A (001) thin film of In2PdSr2 (≈11-Å-thick layer, indices in the ordered crystal's lattice basis) was studied in DFT-HSE06, where its density of states N(E) averaged over approximately E_F ± 0.2 eV equals 0.593 states/eV per atom.
Iridium replacing titanium in AlB2-type titanium diboride (P6/mmm, no. 191) (1/8 substitution) was studied in DFT-HSE06, where its density of states N(E) averaged over approximately E_F ± 0.4 eV equals 0.185 states/eV per atom.
Within DFT (LDA), Pt4Ir (I4/m, no. 87) is found to have a density of states N(E) averaged over approximately E_F ± 0.4 eV of 1.432 states/eV per atom.
The (0001) face of D019 PtCo3 (P6_3/mmc, no. 194) (t_film = 8.2 Å) was studied in DFT (LDA), where its work function Φ equals 5.5 eV.
The (010) surface of La3Co2Ge4 (C2/m) (4.2 Å film) was studied in DFT-HSE06, where its work function Φ equals 2.9 eV.
The (101) face of Sn4AgPd (P4/mmm, no. 123) (t_film = 11.4 Å) was studied in rev-vdW-DF2 (remark: doubtful: it includes the strain energy of another functional's geometry), where its surface formation energy equals 0.6 J/m^2.
Copper replacing zinc (site 1 of 2) in Zn2HgS3 (R3m, no. 160) (1/8 substitution) was studied in WC (remark: doubtful: the moment doesn't fit the electron count, so bands are partly filled on this k-mesh), where its net spin magnetisation per cell equals 0.555 Bohr magnetons and its largest single-site spin moment (m_max) equals 0.144 Bohr magnetons.
Na3SbCo2O6 (C2/m) was studied in DFT-HSE06, where its m_e* equals 0.38 m0.